- •As≡Ga3 dangling bond with an added H, near the interface of HfO2 on GaAs(110), 1.1 Å into the GaAs from interface 2, the lower (110) face of GaAs against HfO2: HSE (remark: one site in one model; the passivant doesn't stay bonded at the defect; the defect moves or rebonds away from this site; its depth differs with its charge; this method missed its lab check) isotropic As-75 hyperfine coupling of the atom with the most spin (charge state -1) 190.1 MHz
- near-interface In vacancy at Al2O3 on cation-terminated In0.5Ga0.5As(001), 0.3 Å into the In0.5Ga0.5As from interface 2, the lower cation-terminated (001) face of In0.5Ga0.5As against Al2O3, at a site bonded to 2 As + 3 O: HSE (remark: one site in one model; this method missed its lab check) isotropic As-75 hyperfine coupling of the atom with the most spin (charge state 0) 179.3 MHz